DFT results

With AM05, we obtain for orthorhombic AlNbO4 (aluminum orthoniobate) (space group Pnc2) (-2.25% biaxial strain in the (100) plane) a volume of 9.8 Å³ per atom.
With PBE, we obtain for TiMoAl2 (space group Pmmm) a volume of 15.7 Å³ per atom.